{"formula": "Cu4ICl3", "sg": "P-43m", "xc": "LDA", "bulk modulus [GPa]": 63}
{"formula": "CuAsF₅", "sg": "C2/c, no. 15", "xc": "rVV10", "remark": "not the ground state", "bulk modulus [GPa]": 28}
{"formula": "Sc4SnBi", "sg": "Imma", "xc": "MACE-MPA-0 (machine-learned potential)", "bulk modulus [GPa]": 54}
{"formula": "Hg2Zn6S6TeSe", "sg": "Pm", "xc": "Stillinger-Weber (force field)", "bulk modulus [GPa]": 84}